Calculated properties

isolated Ru adatom on Cu(111) with 25% Mn in the top layer / transition-state theory on r²SCAN+rVV10 with PBEsol's prefactor (remark: not checked against measurements; functionals disagree on its spin; the added element's arrangement is assumed) / jump rate per path along the easiest diffusion direction at 25 °C: 2.6e+06 s⁻¹ / jump rate per path along the easiest diffusion direction at 100 °C: 3.8e+07 s⁻¹ / jump rate per path along the easiest diffusion direction at 250 °C: 8.4e+08 s⁻¹ / jump rate per path along the easiest diffusion direction at 400 °C: 4.7e+09 s⁻¹
glassy InGaZnO$_{4}$, Zn atom (bonded to 4 O; 3.99 Å from the defect) at an O vacancy (charge 0; the missing O was bonded to 1 In, 1 Ga and 2 Zn; nearest metals Ga at 1.5 Å, Zn at 1.7 Å, In at 2.3 Å, Zn at 2.6 Å and Zn at 3.3 Å) / r2SCAN (remark: not checked against measurements; a learned potential made the glass; with the core hole its sign may differ) / initial-state ΔBE(Zn 1s) vs. the Zn mean in the defect-free film: 0.46 eV / Zn 1s BE shift (initial state only, same atom, defective minus pristine): 0.02 eV
reaction Mo((CH3)3CN)2(N(CH3)2)2* → Mo((CH3)3CN)2(CH3NCH2)(N(CH3)2)* + H* on Mo(110) precovered with 24.0 B per nm², supercell area of 1.75 nm² / RPBE//rev-vdW-DF2 (remark: the barrier may be too high, as the path starts above the reactants' lowest state; the search may have missed a lower arrangement of the layer; it binds differently on the clean surface; the clean surface's cell may differ in width) / transition-state energy relative to that on the clean surface, both referenced to the gas phase: 0.55 eV
elementary step SiH$_{4}$(ads) + F(ads) → SiH$_{3}$(ads) + HF(ads) on the Si-terminated (110) surface of Mo$_{3}$Si / r²SCAN+rVV10//rev-vdW-DF2 (remark: the same calculation in rev-vdW-DF2 missed its lab check) / activation energy relative to the separately adsorbed reactants: 1.83 eV
the gas-phase ion-pair formation e⁻ + CHI3 → CI3⁺ + H⁻ + e⁻ / PBE0-D3(BJ)//ωB97X-D3(BJ) (remark: not checked against measurements) / thermochemical threshold at 0 K: 10.60 eV
dissociation of an isolated CF$_{3}$Cl molecule into CF$_{3}$ and Cl⁻ upon capture of a free electron / CCSD(T)//ωB97X-D3(BJ) (remark: not checked against measurements) / thermochemical threshold at 0 K: 0.16 eV
amorphous In-Ga-Zn-O (In:Ga:Zn = 4:1:1), O atom (bonded to 1 In, 1 Ga and 2 Zn at 1.92 to 2.18 Å), no defects, quench #3 / LAK on r²SCAN geometries (remark: such values missed their lab check; a learned potential made the glass) / electric quadrupole coupling constant C_Q of the O-17 nucleus: -1.80 MHz
H/Si(100)-(2×1) at 1 ML coverage (one H on each dimerized Si), band of the antisymmetric C-H stretch of CH2 bonded to C and Si (mixed with the antisymmetric C-H stretch of CH2 bonded to two C; one mode per cell) at the reacting site after the step Si-H* + Si(nPr)(OMe)3 → Si-Si(nPr)(OMe)2* + MeOH, 1.2 nm² surface cell / PBEsol (remark: the product may have lower forms) / d$_{avg}$ of the bonds involved in the stretching mode: 1.108 angstrom